formula; symmetry; system; method; remark; result
Ag2CuAuF6; P-1; 197Au Mössbauer spectrum; r²SCAN; -; "QS(Au) 0.63 mm/s; electric field gradient Vzz at Au 5.71 ×10²¹ V/m²; EFG asymmetry parameter η at the Au site 0.51"
amorphous In2O3; -; interstitial Ag; HSE06; "this method missed its lab check; a learned potential made the glass; often inside a band"; "1σ site-to-site variation in the vertical trap level above EV, charge state change +2 to +3 0.14 eV; 1σ site-to-site variation in the vertical trap level above EV, charge state change +2 to +1 0.21 eV; 1σ site-to-site variation in the vertical trap level above EV, charge state change +1 to +2 0.23 eV"
Mg2GeSe4; Pnma; manganese substitutional on magnesium, 4a position (0, 0, 0), optimal growth conditions for forming this defect; r2SCAN with HSE06 band edges; -; "defect formation energy ΔHD,q (q = +2, EF = EV) -0.77 eV; defect formation energy ΔHD,q (q = +1, EF = EV) -0.62 eV; defect formation energy ΔHD,q (q = 0, EF = EV) 0.06 eV"
Cu2ZrSeS2; C2/m; -; r2SCAN + spin-orbit coupling; The undoped crystal's own electrons and holes change the coefficient by 10 μV/K or more up to 10¹⁸ per cm³ at 600 K and up to 10¹⁹ at 900 K, and the second set's often at heavier doping and lower temperature too. Those values hang on the gap, and on giving electrons and holes the same relaxation time. r2SCAN usually makes a gap too narrow. HSE06 gives these bands a gap of 1.23 eV; "S (undoped, highest-σ direction, 300 K) 171 μV/K; S (undoped, highest-σ direction, 600 K) -70 μV/K; thermoelectric power of the undoped crystal along its second-best conducting axis at 300 K -220 μV/K; thermoelectric power of the undoped crystal along its second-best conducting axis at 900 K 29 μV/K"
Cs3BAs2; C2/c; -; r2SCAN + spin-orbit coupling; -; undoped Seebeck coefficient at 900 K -1011 μV/K
Ba2OSe; Pmn21; interstitial O, in the growth that favours it most; r2SCAN+rVV10 with HSE06 band edges; further charges may be stable; "defect formation energy ΔHD,q (q = +2, EF = EV) 1.44 eV; defect formation energy ΔHD,q (q = 0, EF = EV) 1.01 eV; defect formation energy ΔHD,q (q = -1, EF = EV) 2.12 eV; defect formation energy ΔHD,q (q = -2, EF = EV) 3.60 eV"
LiMnP2O7; C2; -; r2SCAN + spin-orbit coupling; -; μ_orb of Mn (spins ∥ [102]) -0.004 μB
KNbO3/LaScxLu1−xO3 (x = 0.75) heterojunction grown on KNbO3(001); -; -; a dielectric-dependent hybrid + spin-orbit coupling; the hole barrier from the first layer into the second missed its lab check; valence band step from LaSc0.75Lu0.25O3 to KNbO3 -0.064 eV